Computed values

Q: What does RPBE on r2SCAN geometries give for Na migration by the vacancy mechanism in NbC (Fm-3m) (on Nb's site, paired with a vacancy of Nb) (remark: not checked against measurements; the ideal crystal is unstable in this method; an upper bound; activation energies built on it missed their lab check)?
A: The migration barrier (in all three dimensions) is 4.13 eV and the top of the highest hop in which the guest moves (above the lowest guest-vacancy pair) is 2.55 eV.

Q: What does HSE06 give for an O vacancy with added F near the interface of Al2O3 on Ga-terminated GaAs(001) (0.1 Å into the amorphous Al2O3 from interface 1, the upper cation-terminated (001) face of GaAs against Al2O3) (remark: one site in one model; this method missed its lab check)?
A: The transition level above valence band of GaAs (+1/-1) is 1.16 eV.